GGA-PBEsol predicts that a neutral Ni-on-Rh antisite in Mg3Rh2NiIn3 (space group P-62m) (27-atom cell) has a density of states N(E) averaged over approximately EF ± 0.4 eV of 0.476 states/eV per atom.
HSE12 gives neutral antisite Se on the S sublattice (site 3 of 4) in S4Se4VW3 (space group P3m1) (cell size N_atoms = 36) a total spin moment per cell of 3.122 μB and a maximum site-projected spin moment of 1.192 μB.
rMS-RPBEl gives a substitutional Se impurity at the Ni site in Ba3NiO4 (space group R-3c) (site fraction 1/4) a total spin moment per cell of 6 μB and a maximum site-projected spin moment of 1.408 μB.
rVV10 predicts that In substituting for Ge in GeS2 (space group P42/nmc) (1 in 18) (remark: doubtful) has a total spin moment per cell of 0.996 μB.
OFR2 gives a substitutional In impurity at the Ge site (site 3 of 3) in Ge5Si3 (space group P-4m2) (site fraction 1/20) (remark: doubtful: it includes the strain energy of another functional's geometry) a substitution energy of 0.73 eV.
AM05 gives a substitutional Ta impurity at the Zr site in NZn3Zr3 (space group Fd-3m) (site fraction 1/12) a density of states N(E) averaged over approximately EF ± 0.4 eV of 0.651 states/eV per atom.
HISS gives the (11-20) surface of Ti2PtNiAl2 (space group P-6m2) (4.3 Å film) a density of states N(E) averaged over approximately EF ± 0.2 eV of 0.709 states/eV per atom.
r²SCAN predicts that Ir2Rh (space group I4/mmm) has a lattice constant a of 2.713 angstrom, a cell length c of 11.52 angstrom, a crystallographic density Dx of 19.10 g/cm^3, a mean NN distance of 2.698 angstrom and a minimum interatomic distance of 2.691 angstrom.
HSE gives a (101)-oriented surface of GeMn2Se4 (space group I-42m) (10.1-Å-thick slab) (remark: not the ground state) a magnetization M of 1.43 μB per atom.
DFT-LDA gives a substitutional Ti impurity at the Zr site in Pd9ZnZr2 (space group P4/mmm) (site fraction 1/4) (remark: doubtful: it includes the strain energy of another functional's geometry) a substitution energy of 0.75 eV.
OFR2 gives a substitutional Ti impurity at the In site in InN4ScY2 (space group Pmm2) (site fraction 1/4) (remark: doubtful) a total spin moment per cell of 0.277 μB and a maximum site-projected spin moment of 0.095 μB.
r²SCAN gives a substitutional Bi impurity at the Se site (site 4 of 6) in OSe3Te (space group P1) (site fraction 1/18) a substitution energy of 1.08 eV.
SevenNet-0 (machine-learned potential) predicts that a neutral vacant Mg site in Ga2LaMgNi2 (space group P-3m1) (24-atom supercell, elemental reference states) has an energy of formation of 1.49 eV.
HSE predicts that a neutral vacant K site (site 2 of 2) in Ag2BiK4Sb (space group Amm2) (32-atom supercell, elemental reference states) (remark: doubtful: it includes the strain energy of another functional's geometry) has an energy of formation of 1.89 eV.
GGA-PBEsol gives a (100)-oriented surface of Au3Pd4Sn (space group I4/mmm) (8.4-Å-thick slab) a WF of 5.05 eV.
GGA-PBEsol predicts that Ti4N3 (space group I4/mmm) has a bulk modulus B of 250 GPa.
r²SCAN gives a neutral vacant Ir site in IrRhW2 (space group I4/mmm) (cell size N_atoms = 32) a mean outward NN displacement Δr around the defect of -0.031 angstrom and a maximum host-atom displacement of 0.046 angstrom.
HISS predicts that a (100)-oriented surface of GePb4Te5 (space group I4) (15.0-Å-thick slab) has a theoretical band gap of 1.51 eV.
SG4 predicts that neutral antisite Si on the Ta sublattice (site 2 of 2) in C6Si3Ta2Ti (space group P3m1) (36-atom supercell, elemental reference states) (remark: doubtful: it includes the strain energy of another functional's geometry) has an energy of formation of -0.32 eV.
r²SCAN predicts that a substitutional Sc impurity at the Ca site in Ca2In8Sn (space group Cmmm) (site fraction 1/6) has a substitution energy of 0.19 eV.
r²SCAN gives a neutral vacant As site in As2GeHf6 (space group P31m) (27-atom supercell, elemental reference states) an energy of formation of 4.36 eV.
r²SCAN predicts that a substitutional Ag impurity at the Au site (4-fold site) in Au3BaGe (space group C2/m) (site fraction 1/18) has a density of states N(E) averaged over approximately EF ± 0.4 eV of 0.356 states/eV per atom.
BEEF-vdW predicts that a substitutional Zn impurity at the Ga site in GaLaPd2 (space group R-3m) (site fraction 1/8) (remark: doubtful: it includes the strain energy of another functional's geometry) has a substitution energy of 0.27 eV.
r²SCAN gives Ta substituting for V in ZrV4Mo (space group F-43m) (1 in 16) a density of states N(E) averaged over approximately EF ± 0.4 eV of 1.233 states/eV per atom.